First-principles data

At the SevenNet-l3i5 (machine-learned potential) level, Sr4ZnCuO6 (space group C2/m) shows a formation energy per atom of -2.16 eV/atom. According to HSE06, Ni2AuIn (space group P4/mmm) has a formation energy per atom of -0.12 eV/atom.